compound  space group  functional  formation energy [eV/atom]
Eu3(PO4)2  P-3m1  DFT (r2SCAN)  -3.0
CoB₂O₄  I4̄, no. 82  r2SCAN+U  -2.3